| compound | case | method | remark | binding energy of the Co 2p3/2 photoemission line (zero at the Fermi level, calibrated using one measured line) [eV] |
|---|---|---|---|---|
| adsorbate-free Co(0001) | surface Co atom (bonded to 9 Co, and to 2 F of the adsorbate; 0.1 Å above the adsorbate-free surface's top heavy atom) beside reacted XeF2 (split into Xe (with no bond to the surface) and 2 × F (on Co)), coverage 1.19 per nm² | PBEsol ΔSCF on r2SCAN+rVV10 geometries | its lab check passed, but had no case like this; its calibration, in a metal, may not carry over; other products may be lower; about the mean of a spin-split line | 778.14 |
| adsorbate-free CoSi2(111) cut to expose an intact Si-Co-Si sandwich layer | surface Co atom (bonded to 7 Si, and to B of the adsorbate; 0.5 Å below the adsorbate-free surface's top heavy atom) beside reacted BCl3 (split into BCl2 (on Co and Si) and Cl (on Co and Si)), coverage 0.91 per nm² | r2SCAN ΔSCF on r2SCAN+rVV10 geometries | its lab check passed, but had no case like this; its calibration, in a metal, may not carry over; other products may be lower | 778.85 |